r²SCAN run on MgCo3C (No. 221), using the Co3ZnC cell parameters (remark: doubtful: the run may have ended in a false, metastable or unconverged electronic or spin state) finished: magnetic moment = 0.8 μB/atom
r²SCAN run on NiFe2W (No. 123), at 2.5 gigapascals finished: magnetic moment = 0.5 μB/atom
AM05+U run on BaTiMnBi2O (Pmmm) finished: magnetic moment = 0.8 μB/atom
rSCAN run on Pd5Fe (No. 189) finished: magnetic moment = 0.8 μB/atom